DFT results

Task: estimate the DFT-r2SCAN result for Lu7Pd2Te2 (Imm2) (r2SCAN structure, axes a < c < b).
Answer: mean Fermi velocity vF 2.70 ×10⁵ m/s